With r2SCAN, we obtain for Ga2Cu3Ni6Si [I4/mmm, no. 139] a shear modulus of elasticity of 75 GPa and an elastic modulus (E) of 199 GPa.

Calculations on CaV2O6·4H2O [P-1] with HSE06 yield a theoretical smallest direct gap of 4.72 eV.